First-principles data

crystal & symmetry & case & functional & result \\
\hline
Mn$_4$FeAl$_8$ & Immm & spin polarisation off & r²SCAN & formation enthalpy 0.0 eV atom⁻¹ \\
barium monoferrite & P6$_3$22 & element: Fe & PBEsol+U+V (U and V by linear response) & maximum local magnetic moment (PBEsol+U+V) 3.55 μ_B \\
V2Be3Si & R-3m & - & r²SCAN & incompressibility 186 GPa \\
Zn$_2$SnS$_4$ & I-42m & - & the RPA on formation and cohesion (on PBEsol's orbitals) & RPA cohesive energy 3.03 eV atom⁻¹ \\
Cs$_2$V$_2$S$_5$ & I4$_1$/amd & - & the learned potential PET-OMATPES, at its own relaxed structure and not DFT's & volume V after geometry optimisation with a machine-learned force field 29.24 Å3/atom; MLIP formation energy (MLIP-relaxed structures) -1.152 eV atom⁻¹; ML-potential decomposition energy (negative if stable, all structures relaxed with the same potential) 145 meV/atom \\
GeAs$_2$Te$_4$ & R-3m & - & HSE & calculated bandgap energy 0.5 eV \\
CaFeO$_2$ & P4/mmm & - & r²SCAN & largest site-resolved magnetic moment 3.26 μ_B; magnetisation μ$_{0M}$ 0.00 T; min(E$_{non}$-FM) − E$_{FM}$ -84 meV per magnetic atom \\
YNb3O6 & Immm & - & r²SCAN & calculated smallest direct gap 0.53 eV \\
NaMnBi & P4/nmm & - & HSE & calculated smallest direct gap 1.10 eV \\
MgNi$_2$Bi & Fm-3m & - & r²SCAN & V/N 16 Å3/atom \\
MnCrF$_6$ & P-1 & - & r2SCAN+U & largest site-resolved magnetic moment 3.35 μ_B; magnetisation μ$_{0M}$ 0.00 T; min(E$_{non}$-FM) − E$_{FM}$ -4.2 meV per magnetic atom \\
AgSe$_2$ & Pnnm & - & r²SCAN & density 6.25 g/cm³; decomposition energy (negative if stable) -22 meV/atom; cohesive energy 2.73 eV atom⁻¹; DOS at E$_F$ 0.44 per eV per atom \\